Calculated properties

CaFeMoSb2(PO4)6 (R3); r²SCAN+U (remark: the magnetic order is undecided); largest atomic moment: 4.07 μB; magnetisation: 0.05 T; lead of parallel spins over the best other order: -1.7 meV per magnetic atom
Mg2Sc6B8F (P3m1, No. 156); r2SCAN; formation energy: -0.95 eV/atom
RbNaTiGeO5 (Aem2); derived from HSE06, and from the study of self-trapping (r²SCAN, with the carrier's self-interaction removed), with any spin-orbit correction; calculated band gap, with any spin-orbit shift, less the depth of the self-trapped electron's level: 2.57 eV
4H-silicon carbide (P6_3mc, No. 186); the study of doping limits (r²SCAN, against HSE06's band edges); p-type doping limit above the valence-band top: -0.67 eV; n-type doping limit below the conduction-band bottom: -1.26 eV
Ti3C (P-6m2, No. 187); r2SCAN; density: 4.52 g/cm³; energy above competing phases: 50 meV/atom; cohesive energy: 5.93 eV/atom; states at Fermi level: 0.64 per eV per atom
ordered ZnSn0.0625Si0.9375N2 (P1, No. 1); r²SCANh; formation energy: -0.93 eV/atom
Mg2CdSb2 (Ibca), (110) surface; r2SCAN (remark: may be polar); surface energy: 0.56 J/m2
Re3VSc2 (R-3m, No. 166), (0001) surface; r2SCAN; surface energy: 2.57 J/m2
W2Ti3Si3O (P6_3/mcm, No. 193); r2SCAN; shear modulus: 129 GPa; Young's modulus: 325 GPa
Zn2BiLi3O6 (Fddd, No. 70), (0 1 1) surface; r²SCAN+rVV10; surface energy: 0.94 J/m2
CoB (Cmcm); r2SCAN; density: 7.58 g/cm³; energy above competing phases: 20 meV/atom; cohesive energy: 5.73 eV/atom; states at Fermi level: 0.30 per eV per atom; vs measured: CoB (Pnma): density 7.25 g/cm³ (291 K)
CaLaAlO4 (I4mm); G0W0@r²SCAN (with r²SCAN's spin-orbit coupling added); calculated least direct gap by G0W0 with spin-orbit coupling: 5.85 eV; calculated excess of the least direct gap over the band gap by G0W0 with spin-orbit coupling: 0.39 eV